At the r2SCAN+rVV10 level, a free-standing (11-20) film of 5 cation layers cut from wurtzite (P63mc) GaN (bare) (remark: not checked against measurements) shows a mean cation–N bond length for 3-coordinate N at the surface of 1.87 Å and an avg. Bader charge of surface N (CN = 3) of -1.53 e.

According to r2SCAN+rVV10, a freestanding anatase (I41/amd) TiO₂ (112) slab with 6 cation layers (oxygen replaced with nitrogen on both faces, 1 × (3 out, 2 in) per face per 29 Å² cell) (remark: not checked against measurements) has a mean cation–N bond length for 3-coordinate N at the surface of 1.95 Å, an avg. Bader charge of surface N (CN = 3) of -1.29 e, a mean cation–N bond length for 4-coordinate N at the surface of 2.07 Å, an avg. Bader charge of surface N (CN = 4) of -1.55 e, a mean cation–O bond length for 2-coordinate O at the surface of 1.85 Å and an avg. Bader charge of surface O (CN = 2) of -1.07 e.